First-principles data

When the gas-phase reaction CHI3 → CI3 + H is calculated with PBE0-D3(BJ), the C-H distance to the leaving ligand in the reactant is 1.083 Å, the total Wiberg-Mayer bond order to the leaving ligand is 0.92, the relaxed force constant of the bond that breaks is 559 N/m, the Bader charge on the leaving ligand in the reactant is 0.12 e and the electronic dissociation energy to unrelaxed fragments is 408 kJ/mol.
We ran ωB97M-V//ωB97X-D3(BJ) on gaseous IrMe(CO)⁻ (anion of: carbonyl(methyl)iridium) and found that its ground-state spin multiplicity is 2.
When the gas-phase reaction Fe(CO)4(thf) → Fe(CO)4 + THF (thf: tetrahydrofuran) is calculated with PBE0-D3(BJ) (remark: this method missed its lab check; a ground state's spin is unsure), the bond dissociation enthalpy at 298 K is 58.5 kJ/mol and the reaction entropy at 298 K and 1 bar is 188 J/(mol K).
When Cr_Si in beta-silicon nitride (lowest formation energy configuration for each q) is calculated with DD-r²SCAN (remark: not checked against measurements), the relaxation volume (charge 0) is 4.6 Å³.
When solute O at the coherent Rh(111)/Ru(0001) heterointerface (substituting for Rh on the interface plane, one solute atom per 0.75 nm², matched at 1:1 surface cells, rotated by 0°, Ru strained by -0.6% and -0.6%) is calculated with r2SCAN meta-GGA (remark: not checked against measurements; an idealized interface, with no sites tried inside the Ru; the solute relaxes over 1 Å off that site), the segregation energy from an interstitial site in bulk Rh (negative if bound) is -0.18 eV.
We ran r²SCAN+rVV10 on a surface Cu atom (bonded to 9 Cu, and to Si of the adsorbate; level with the adsorbate-free surface's top heavy atom) beside the adsorbed product of the step SiH4 → SiH3* + H* on clean (111) surface of copper (areal coverage of 1.14 per square nanometer) (remark: the product may have lower forms) and found that its shortest bond length Cu-Cu is 2.48 Å, its longest bond length Cu-Cu is 2.57 Å and its bond length Cu-Si (to the adsorbate) is 2.40 Å.
We ran r2SCAN meta-GGA on the Si_Zn-N_O complex in zinc(II) oxide (charge state +1) and found that its Bader charge of Zn (one atom 3.4 Å from the defect's centre) is 1.27 e, its Bader charge of O (mean over 2 atoms 3.4 Å from the defect's centre) is -1.27 e, its Bader charge of Zn (mean over 2 atoms 3.8 Å from the defect's centre) is 1.28 e and its Bader charge of Zn (one atom 4.0 Å from the defect's centre) is 1.28 e.
We ran transition-state theory on ωB97M-V//PBE0-D3(BJ) on the gas-phase reaction Ti(MeCp)(OiPr)3 → Ti(MeCp)H(OiPr)2 + Me2CO (remark: not checked against measurements) and found that its log10 of the high-pressure rate constant in s⁻¹ (200 °C) is -9.7, its log10 of the high-pressure rate constant in s⁻¹ (300 °C) is -5.7 and its log10 of the high-pressure rate constant in s⁻¹ (400 °C) is -2.9.